First-principles data

* Hf3ZrN4 (Cm), neutral carbon in an interstitial position, relative to the pure elements, supercell of 40 atoms: DFT (PBEsol) (remark: doubtful: it includes the strain energy of another functional's geometry) formation energy 3.81 eV